DFT results

formula & space group & theory & calculated energy gap [eV] \\
\hline
AsF3 & R3m, no. 160 & rev-vdW-DF2 & 5.7 \\